monoclinic hafnium dioxide (P21/c), Rh substituting for Hf, charge +1, spin 1, about C1 symmetry, nucleus: O with 1 Rh at 2.14 Å and 3 Hf at 2.17 to 2.37 Å, 2.14 Å from the atom with the most spin; DD-PBE0 on HSE06 geometries; a_iso(¹⁷O) -2.83 MHz; anisotropic part b of the ¹⁷O hyperfine interaction (A∥ = a_iso + 2b) -3.54 MHz; electric quadrupole interaction constant eQV_zz/h of O-17 -4.54 MHz; local spin population from Voronoi analysis 0.032 electrons
hydroxylated (101) face of α-cristobalite SiO2 with 4.9 OH nm⁻² present as single silanols, loss peak (mostly the antisymmetric C-H stretch of CH3 bonded to Si) in the infrared difference spectrum (after less before, reacting groups only, field normal to the surface, 20 cm-1 line width) of the step O-SiMe3* + BCl3 → O-BCl2* + SiMe3Cl (earlier: SiMe3(NMe2) binds at O-H and loses NMe2 as HNMe2), 1.6 nm² supercell; r2SCAN+rVV10 (remark: not checked against measurements; the product may have lower forms); per-cell reduction in infrared intensity I_IR, from peak height as a single-line equivalent 16 km/mol
oxygen vacancy near the interface of a HfO2/SiO2 bilayer on (001)-oriented Si0.75Ge0.25 strained to the lattice parameter of Si, in amorphous SiO2, 1.3 Å from interface 1, where SiO2 meets the top (001) surface of Si0.75Ge0.25; HSE06 (remark: one site in one model; a metastable level; this method missed its lab check); (+2/+1) charge transition level above the VBM of Si0.75Ge0.25 0.16 eV
aqueous oxidation of the Ge-Si bond of GeH2-Si on an edge of a ten-atom cage cut from silicon and capped with H, as on a (100) face, with Si elsewhere (a cluster model of SiGe) by peracetic acid, 3 additional explicit water molecules, 1 M etchant, stepwise oxidation; PBE0-D3(BJ)/SMD//B3LYP-D4 (remark: this method missed its lab check; the change with temperature is unreliable; ωB97M-V's barriers for Ge and SiGe are far above those from measured etch rates); common logarithm of the transition-state theory (TST) rate per bond per second in 1 molar etchant at 80 °C -4.1
adsorbed MoO2Cl2 on fluorinated bixbyite-phase In2O3(111) with an F density of 10.1 nm⁻², coverage 0.56 per nm², reacted: MoO2FCl2 (with F from the surface, on F and In); RPBE-D3//r2SCAN+rVV10 (remark: not checked against measurements; one of several forms of this termination; other products may be lower); adsorption energy with surface reaction, referenced to the gas-phase molecule (exothermic negative) -1.15 eV
borosilicate glass with four B to 15 Si (modelled as Si30B8O72), reaction Si-O + H2 → Si-H + H-O of one molecule with one Si-O bond, at one 1.62 Å bond picked for a low transition state, with the attacked Si bonded to 4 O, and the leaving O to 1 B and 1 Si at an angle of 136° to the bond; r2SCAN+rVV10 (remark: this method missed its lab check on reaction energies; the glass is a bond-switching model); ΔE_r with respect to the isolated gas molecule and the empty glass host (exothermic if < 0) 0.86 eV
amorphous InGaZnO4 (cooled at 270 K/ps), O atom (neighbours Ga at 1.84 Å (which has 4 O), Zn at 2.02 Å (4 O), In at 2.03 Å (4 O); 3.01 Å from the defect) at an O vacancy (charge 0; the missing O was bonded to 1 In and 2 Zn; nearest metals Zn at 1.7 Å, Zn at 1.7 Å, In at 2.5 Å, Ga at 3.6 Å and Zn at 3.6 Å); r2SCAN with half a core hole (remark: such values missed their lab check; a learned potential made the glass); O K-edge absorption onset shift relative to the same atom without the defect -0.98 eV; E_centroid(with defect) − E_centroid(without defect) for the same atom's O K-edge absorption -0.18 eV
clean (101) face of TiO2 in the anatase structure, C atom (in C6H14N; bonded to H, N and 2 C; C-N 1.48 Å, C-C 1.53 Å) of the adsorbed product of the step SiH3* → SiH2* + H* (earlier: SiH3(NiPr2) dissociates at its bond to NiPr2), θ = 0.86 nm⁻²; r2SCAN on r2SCAN+rVV10 geometries (remark: the product may have lower forms); Bader atomic charge q(C) in the electronic ground state 0.38 e; QTAIM charge of C in the presence of the core hole, including the hole's charge -0.70 e; change in adsorbate Bader electron population from the ground state to the core-hole state (overestimates electron transfer) 0.26
HBr adsorbed on bare IrO2(110), coverage 0.83 per nm², reacted: split into Br (on Ir) and H (on O), 1 Br-H bond opened; rev-vdW-DF2 (remark: the thin slab distorts); shortest adsorbate–surface Br–Ir distance 2.45 Å
amorphous multicomponent oxide with In, Ga and Zn cations in a mole ratio of 2:1:1, Zn atom (with a share of the trapped electrons; neighbours O at 1.94, 1.95 and 2.20 Å; nearest metal In at 2.61 Å; 4.12 Å from the defect) at interstitial H (charge -1; as a hydroxyl; nearest metals Ga at 2.4 Å, In at 2.5 Å, Ga at 2.7 Å, Zn at 2.7 Å and In at 2.7 Å); HSE06 on r2SCAN geometries (remark: such values missed their lab check; a learned potential made the glass; metals trap two of the electrons, and in HSE06 such forms are almost never as stable as charge +1; includes a lasting rearrangement of the glass; the sign means little, as η is near 1); ⁶⁷Zn quadrupole coupling constant (C_Q) 24.1 MHz; asymmetry parameter η of the electric field gradient tensor 0.94
dissociation of Ru(CO)4* into Ru(CO)3* and CO* on the Ru(0001) surface precovered with CO at 7.9 nm⁻², 1.02 nm² surface supercell; RPBE//rev-vdW-DF2 (remark: only an estimate, as no saddle converged); transition-state energy relative to the gas-phase reactant -0.04 eV
InAs(110) surface without adsorbates, neutral S atom on As's site, surface cell area 1.57 nm²; r2SCAN+rVV10 (remark: this method missed its lab check; may include the trapping of the dopant's carrier); total-energy difference E_surface layer − E_6th layer -0.62 eV; segregation energy from the sixth atomic layer to the second atomic layer, negative if favourable -0.24 eV; ΔE_seg from layer 6 to layer 3, negative when the atom prefers layer 3 -0.01 eV; E_seg, 6th → 4th layer (negative if favorable) -0.03 eV
three-coordinated Si dangling-bond site (all three neighbours O) near the interface of SiO2 on a Si(001) substrate, interface model 3, 3.6 Å into the amorphous SiO2 from interface 2, total charge 0, reaction: Si-H + HCl → Si-Cl + H2; HSE06 (remark: one path at one site in one model; not checked against measurements); forward energy barrier 1.67 eV; reverse reaction barrier 2.06 eV; reaction energy -0.39 eV
Os (osmium) (P63/mmc), under (0001)[2-1-10] shear, all other stress components relaxed; RPBE (remark: the same calculation in r2SCAN missed its lab check; in r2SCAN an instability sets in before the peak); theoretical strength in shear τ_th (first local maximum of the Cauchy stress) 24.7 GPa
aniline adsorbed on Si(111), with one OH on each top Si atom, undissociated, 0.87 molecules/nm²; HSE06-D3//r2SCAN+rVV10 (remark: not checked against measurements; an idealized termination); E_ad (negative values indicate attraction to the surface) -0.87 eV
amorphous In-Ga mixed oxide with a molar In-to-Ga ratio of 1:2, 108 O atoms, no defects, quench #4; r2SCAN (remark: not checked against measurements; a learned potential made the glass); mean initial-state ΔE_B(O 1s) for the 29 sites with O–Ga coordination number 3 (zero at the mean of all O sites) 0.16 eV; mean initial-state O 1s core-level shift (CLS) of the 15 sites with 2 In and 1 Ga nearest neighbours, relative to the mean binding energy of all O sites -0.12 eV; mean initial-state O 1s core-level shift (CLS) of the 14 sites with 2 In and 2 Ga nearest neighbours, relative to the mean binding energy of all O sites 0.12 eV; mean initial-state O 1s core-level shift (CLS) of the 7 sites with 3 In and 1 Ga nearest neighbours, relative to the mean binding energy of all O sites 0.13 eV; mean initial-state O 1s core-level shift (CLS) of the 33 sites with 1 In and 2 Ga nearest neighbours, relative to the mean binding energy of all O sites -0.07 eV; mean initial-state O 1s core-level shift (CLS) of the 4 sites with 1 In and 3 Ga nearest neighbours, relative to the mean binding energy of all O sites -0.12 eV
unsupported monolayer h-BN, one impact of a neutral 25 eV Kr atom, incident along the normal, on a line that passes 0.71 Å from B at the top and 0.73 Å from N at the top, slab at 0 K, at the moment of the greatest force on the projectile; r2SCAN molecular dynamics (remark: one trajectory, not a mean); force acting on the projectile 19.3 eV/Å; distance between the projectile and the nearest B atom 1.73 Å; instantaneous penetration depth of the projectile from the topmost host atom (negative above it) -1.33 Å; kinetic energy E_kin of the bombarding particle 10.82 eV
reaction Zr(CH3)2Cp2(g) + 2 SiH4(g) → ZrSi2(s) + 6 C2H4(g); r2SCAN+rVV10//rev-vdW-DF2 (remark: this method missed its lab check, putting depositions too far uphill); reaction energy without zero-point or thermal corrections 1.14 eV; Gibbs reaction energy at 200 °C, all gases at 1 bar each -0.79 eV; Gibbs reaction energy at 300 °C, all gases at 1 bar each -1.27 eV; Gibbs reaction energy at 400 °C, all gases at 1 bar each -1.73 eV
amorphous In-Zn mixed oxide with a molar In-to-Zn ratio of 5:1, In atom (bonded to 6 O; 2.61 Å from the defect) at interstitial H (charge -1; as a hydroxyl; nearest metals In at 2.5 Å, In at 2.6 Å, In at 2.6 Å, In at 2.8 Å and In at 2.9 Å); r2SCAN (remark: such values missed their lab check, which had only other elements; a learned potential made the glass; it may ionize in a larger cell; metals trap two of the electrons, and in HSE06 such forms are almost never as stable as charge +1); ¹¹⁵In NQCC (C_Q) -119 MHz; asymmetry parameter η of the electric field gradient tensor 0.59
amorphous In-Ga mixed oxide with a molar In-to-Ga ratio of 1:5, O atom (bonded to 3 Ga; 3.69 Å from the defect) at an O vacancy with two H 4.0 and 5.8 Å away (charge +2; as one H on metal and a hydroxyl; the missing O was bonded to 3 Ga; the metals nearest to the vacant site are Ga at 2.1 Å, Ga at 2.2 Å, Ga at 2.6 Å, Ga at 2.8 Å and Ga at 3.0 Å); r2SCAN (remark: not checked against measurements; a learned potential made the glass; includes a lasting rearrangement of the glass; without the cell's charged background, about 0.2 eV higher per unit of positive charge; with the core hole its sign may differ); ΔE_B(O 1s, initial state) with respect to the pristine-film O average 0.34 eV; initial-state oxygen 1s core-electron binding energy minus that of the same atom without the defect -0.29 eV
periclase (magnesium monoxide), Ti-Al pair (Ti_Mg–Al_Mg), charge 0, spin 3/2, about C2v symmetry, nucleus: O with 5 Mg at 2.00 to 2.10 Å and 1 Ti at 2.23 Å, 2.23 Å from the atom with the most spin, mean of 2 alike, the lower in isotropic coupling's size of 2 such; r2SCAN on HSE06 geometries; electric quadrupole interaction constant eQV_zz/h of O-17 -0.11 MHz; local spin population from Voronoi analysis 0.071 electrons
ZnEt2 adsorbed on fluorinated α-Al2O3(0001), with 5.1 terminal F and 5.1 bridging F per nm², coverage 0.73 per nm², reacted: split into ZnC2H5 (on F) and C2H5 (on Al), 1 Zn-C bond opened; r2SCAN+rVV10 (remark: not checked against measurements; other products may be lower); adsorption energy with surface reaction, referenced to the gas-phase molecule (exothermic negative) -1.47 eV
NiAl (Pm-3m), Si-O pair (Si on Al's site and O off-centre on a vacant Ni site), CsCl type structure, 108-site supercell, 4.56 Å apart, on lattice sites 4.75 Å apart, sharing no host neighbours, O beside 4 Al and 1 Ni; r2SCAN (remark: not checked against measurements; may include binding to the vacancy beside O); binding energy of the complex (positive if association is favoured) 0.032 eV
monoclinic ZrO2 (P21/c), Hf on Zr's site next to Mg on Zr's site, charge -2, atom: Hf with 7 O at 2.08 to 2.27 Å, part of the defect; HSE06 ΔSCF on r2SCAN geometries (remark: such values missed their lab check, which had only other elements; the frozen core may make Hf's shifts 10 to 20% too large); Hf 4f binding energy minus that of hafnium substituting for zirconium in charge state 0 -0.38 eV